Simulation summary

compound	case	theory	remark	result
(01-12) InF3 surface	ligand transfer F* + AlCl3 → Cl* + AlFCl2, which hands Cl to a top In atom (originally bonded to 6 F), 1.17 nm² cell	ωB97M-V//r2SCAN+rVV10	not checked against measurements	adsorption energy before reaction (negative if bound) -2.42 eV; reaction energy (from the separated reactants to the separated products) -0.56 eV; reaction energy (from the separated reactants to the adsorbed products, before desorption) -1.98 eV; desorption energy of the gaseous product 1.42 eV
monoclinic HfO2(-111), bare	reaction H2S → SH* + H* (dissociative adsorption), 1.31 nm² cell	r2SCAN+rVV10	not checked against measurements	adsorption energy before reaction (negative if bound) -0.93 eV; reaction energy (from the separated reactants to the product) -1.35 eV; reaction energy (from the separated reactants to the product, at the best site found) -1.88 eV
amorphous AlF3	ligand transfer F* + Sn(acac)2 → acac* + SnF(acac), which hands acac to a top Al atom (originally bonded to 5 F), 1.39 nm² cell	RPBE//r2SCAN+rVV10	not checked against measurements; one site of one small amorphous model	adsorption energy before reaction (negative if bound) -0.93 eV; reaction energy (from the separated reactants to the separated products) -0.38 eV; reaction energy (from the separated reactants to the adsorbed products, before desorption) -0.20 eV; desorption energy of the gaseous product -0.17 eV
α-cristobalite SiO2(101) with 4.9 single silanols per nm²	reaction OH* + NH3 → NH2* + H2O (surface group's replacement), 1.63 nm² cell	RPBE//r2SCAN+rVV10	not checked against measurements	adsorption energy before reaction (negative if bound) -0.43 eV; reaction energy (from the separated reactants to the separated products) 0.47 eV; reaction energy (from the separated reactants to the separated products, at the best site found) 0.42 eV; reaction energy (from the separated reactants to the adsorbed products, before desorption) 0.07 eV; desorption energy of the gaseous product 0.40 eV
(111) surface of germanium with every outermost atom terminated by a single bromine atom	etch step (*Ge)3GeBr + H(g) → (*Ge)2GeHBr + *Ge• (H• breaking the Ge-Ge back bond), 1.25 nm² cell	HSE06-D3(BJ)//r2SCAN+rVV10	not checked against measurements	adsorption energy before reaction (negative if bound) -0.03 eV
Si(100)-2×1 fully terminated by H–Si–Si–H dimers	reaction Si-H* + B(OiPr)3 → Si-B(OiPr)2* + iPrOH (ligand exchange on a hydrogen-ended surface), 1.18 nm² cell	r2SCAN+rVV10	not checked against measurements	adsorption energy before reaction (negative if bound) -0.58 eV; reaction energy (from the separated reactants to the separated products) 1.06 eV; reaction energy (from the separated reactants to the separated products, at the best site found) 1.00 eV; reaction energy (from the separated reactants to the adsorbed products, before desorption) 0.81 eV; desorption energy of the gaseous product 0.25 eV
pristine RuO2(110) surface	reaction Si2Cl6 → SiCl3* + SiCl3* (dissociative adsorption; SiCl3 = trichlorosilyl), 1.18 nm² cell	RPBE//r2SCAN+rVV10	not checked against measurements; its electronic state is in doubt; r2SCAN+rVV10's magnetism here may be an artefact	adsorption energy before reaction (negative if bound) 0.31 eV; reaction energy (from the separated reactants to the product) -0.40 eV; reaction energy (from the separated reactants to the product, at the best site found) -3.22 eV
hydrogen-passivated Si0.5Ge0.5(100)-2×1 surface with a single H bonded to every dimer atom	etch step (*Ge)2(*SiH)Ge• + NF3(g) → (*Ge)2(*SiH)GeF + NF2(g) (the dangling bond taking F from NF3), 1.22 nm² cell	RPBE//r2SCAN+rVV10	not checked against measurements; one random arrangement of the alloy	adsorption energy before reaction (negative if bound) 0.11 eV; reaction energy (from the separated reactants to the separated products) -2.10 eV; reaction energy (from the separated reactants to the adsorbed products, before desorption) -1.95 eV; desorption energy of the gaseous product -0.16 eV
otherwise bare GaAs(110)	reaction AsH2C(CH3)3(g) + CH3* → AsHC(CH3)3* + CH4(g) (exchange with a surface group; the molecule's H atom bonds to the surface group's C atom, and the rest of the molecule stays on the surface) at a surface Ga atom, a neighbouring As bears H, 1.35 nm² cell	rev-vdW-DF2//r2SCAN+rVV10	not checked against measurements	adsorption energy before reaction (negative if bound) -0.88 eV; reaction energy (from the separated reactants to the separated products) -0.88 eV; reaction energy (from the separated reactants to the separated products, at the best site found) -0.98 eV; reaction energy (from the separated reactants to the adsorbed products, before desorption) -1.05 eV; desorption energy of the gaseous product 0.16 eV
bare InN(10-10)	reaction GaCl3(g) → GaCl2* + Cl* (dissociative adsorption; GaCl2 goes to the In atom and Cl to the N atom) at two top atoms that face each other across a trough (bare In and bare N), 1.61 nm² cell	r2SCAN+rVV10	not checked against measurements; a carrier lies partly on the slab's underside	adsorption energy before reaction (negative if bound) -3.61 eV; reaction energy (from the separated reactants to the product) -1.21 eV
GaN(0001), with three F for every four top Ga atoms	etch step *GaF2 + HF(g) → *GaF2-F + H (on 1 N) (HF splitting its H-F bond), 1.05 nm² cell	HSE06-D3(BJ)//r2SCAN+rVV10	not checked against measurements; the polar slab has an unscreened field	adsorption energy before reaction (negative if bound) -1.10 eV
β-Si3N4(0001) with 6.0 OH and 6.0 NH per nm²	reaction O-H* + ZnEt2 → O-ZnEt* + C2H6 (first ligand exchange), 1.50 nm² cell	RPBE//r2SCAN+rVV10	not checked against measurements	adsorption energy before reaction (negative if bound) 0.49 eV; reaction energy (from the separated reactants to the separated products) -0.99 eV; reaction energy (from the separated reactants to the separated products, at the best site found) -0.87 eV; reaction energy (from the separated reactants to the adsorbed products, before desorption) -0.82 eV; desorption energy of the gaseous product -0.17 eV
otherwise clean mixed-dimer GaP(001)-(2×4) surface	reaction AsH3(g) + CH3* → AsH2* + CH4(g) (exchange with a surface group; the molecule's H atom bonds to the surface group's C atom, and the rest of the molecule stays on the surface) at a surface Ga atom, a neighbouring P bears H, 2.36 nm² cell	rev-vdW-DF2//r2SCAN+rVV10	not checked against measurements	adsorption energy before reaction (negative if bound) -0.45 eV; reaction energy (from the separated reactants to the separated products) -0.59 eV; reaction energy (from the separated reactants to the adsorbed products, before desorption) -0.69 eV; desorption energy of the gaseous product 0.10 eV
hydroxylated monoclinic ZrO2 (-111) with terminal OH, bridging OH and H2O densities of 2.3, 2.3 and 2.3 nm⁻² respectively	reaction O-H* + InMe3 → O-InMe2* + CH4 (first ligand exchange), 1.33 nm² cell	HSE06-D3(BJ)//r2SCAN+rVV10	not checked against measurements; other bonds change too	adsorption energy before reaction (negative if bound) -1.17 eV
β-ZrF4(100) with one added ZrF4 unit	ligand transfer F* + B(CH3)3 → CH3* + BF(CH3)2, which hands CH3 to the added Zr atom (originally bonded to 6 F), 1.54 nm² cell	ωB97M-V//r2SCAN+rVV10	not checked against measurements	adsorption energy before reaction (negative if bound) -0.31 eV; reaction energy (from the separated reactants to the separated products) 0.86 eV; reaction energy (from the separated reactants to the adsorbed products, before desorption) 0.16 eV; desorption energy of the gaseous product 0.69 eV
bare rutile TiO2(110)	etch step SF6(g) → F (on 1 Ti) + SF5 (on 1 O) (SF6 breaking its S-F bond), 1.15 nm² cell	RPBE//r2SCAN+rVV10	not checked against measurements; sensitive to the slab's thickness	adsorption energy before reaction (negative if bound) 0.35 eV; reaction energy (from the separated reactants to the product) -0.44 eV
bare surface of noncrystalline Al2O3	etch step *AlCl + HCl(g) → *AlCl-Cl + H (on 1 Cl) (HCl splitting its H-Cl bond; once the site has reacted with 1 HCl), at a site with one Al that starts bonded to O at 1.71, O at 1.79, O at 1.82 and Cl at 2.11 Å, 1.11 nm² cell	HSE06-D3(BJ)//r2SCAN+rVV10	not checked against measurements; one patch of a glass that a learned potential made	adsorption energy before reaction (negative if bound) -0.56 eV
bare InAs(111)B-(2×2)	reaction AsH3(g) → AsH2* + H* (dissociative adsorption) at two atoms of one trimer (bare As and bare As), 1.92 nm² cell	rev-vdW-DF2//r2SCAN+rVV10	not checked against measurements	adsorption energy before reaction (negative if bound) -0.24 eV
bare (10-10) surface of wurtzite ZnO	etch step *ZnF + HF(g) → *ZnF-F + H (on 1 O), where F is shared with Zn (HF splitting its H-F bond; once the site has reacted with 1 HF), 1.34 nm² cell	HSE06-D3(BJ)//r2SCAN+rVV10	not checked against measurements	adsorption energy before reaction (negative if bound) -1.06 eV; reaction energy (from the separated reactants to the product) -0.99 eV; energy of the same dissociation (from the separated reactants to its lowest product found, which may be bonded otherwise than in the equation) -1.11 eV
hydroxylated β-Ga2O3(010), with 5.8 terminal OH and 5.8 bridging OH per nm²	reaction O-H* + Sn(NMe2)4 → O-Sn(NMe2)3* + HNMe2 (first ligand exchange), 1.37 nm² cell	r2SCAN+rVV10	not checked against measurements	adsorption energy before reaction (negative if bound) -1.71 eV; reaction energy (from the separated reactants to the separated products) -1.24 eV; reaction energy (from the separated reactants to the separated products, at the best site found) -2.44 eV; reaction energy (from the separated reactants to the adsorbed products, before desorption) -1.93 eV; desorption energy of the gaseous product 0.69 eV